{"compound": "initially bare Si0.5Ge0.5(100), with buckled dimers (p(2×2)), after adsorbing 1.6 F per nm²", "system": "1.23 nm² surface cell", "method": "rev-vdW-DF2//r²SCAN+rVV10", "remark": "one random arrangement of the alloy; r2SCAN+rVV10 missed its lab check on level shifts", "shift of the vacuum level from the unmodified surface (against the potential deep in the slab) [eV]": 0.36}
{"compound": "surface of amorphous HfO2, initially clean, with HF adsorbed at an areal density of 5.0 nm⁻²", "system": "1.20 nm² surface cell", "method": "HSE06//r²SCAN+rVV10", "remark": "a rebuilt layer, which a real surface needn't reach; one patch of a glass that a learned potential made", "shift of the vacuum level from the unmodified surface (against the potential deep in the slab) [eV]": 0.01}
{"compound": "Si(100)-(2×1):H (one H on each dimer atom) after adsorbing 5.1 HCl per nm²", "system": "1.18 nm² surface cell", "method": "RPBE//r²SCAN+rVV10", "remark": "a rebuilt layer, which a real surface needn't reach; r2SCAN+rVV10 missed its lab check on level shifts", "shift of the vacuum level from the unmodified surface (against the potential deep in the slab) [eV]": 0.55}
{"compound": "a rearranged form of amorphous Si3N4 with NH2 and NH, after adsorbing 6.9 HF per nm²", "system": "1.16 nm² cell", "method": "RPBE//r²SCAN+rVV10", "remark": "a rebuilt layer, which a real surface needn't reach; one patch of a glass that a learned potential made", "shift of the vacuum level from the unmodified surface (against the potential deep in the slab) [eV]": 0.50}